Computed values

GGA-PBEsol run on Ni2Al3 [P-3m1, no. 164], random substitution of nickel by aluminum, 12.0 defects per 100 lattice sites, i.e. 30% of the Ni sublattice (remark: many defects may have changed form on relaxing) finished: g(E_F), electronic density of states per atom at the Fermi level = 0.33 states/(eV atom)
transition-state theory on r2SCAN+rVV10 run on amorphous SiO2 with 4.1 OH/nm², tris(acetylacetonato)ruthenium adsorbed on a full inhibitor layer of acetic acid (bound by AcOH + OH* → C2H3O2* + H2O; 3.4 per nm²), 1.45 nm² periodic slab model (remark: not checked against measurements; crowded by its periodic images; one patch of a glass that a learned potential made; the slab has a lower form; with estimated vibrations) finished: Arrhenius activation energy E_a,des for desorption of the intact molecule, T = 250 °C = 1.16 eV, log10(ν_des / s⁻¹) for desorption of the intact molecule at 250 °C = 19.3, 150 °C rate constant for desorption as the intact molecule, as log10(k/s⁻¹) = 5.4, 250 °C rate constant for desorption as the intact molecule, as log10(k/s⁻¹) = 8.1, 350 °C rate constant for desorption as the intact molecule, as log10(k/s⁻¹) = 9.9